Calculated properties

Task: estimate the r²SCAN result for a neutral Al(Cu) center in Al8CuPtRh2 in C222, orthorhombic (48-atom simulation cell).
Answer: average outward displacement of the defect's nearest neighbors 0.079 Å and maximum atomic displacement in the host lattice 0.172 Å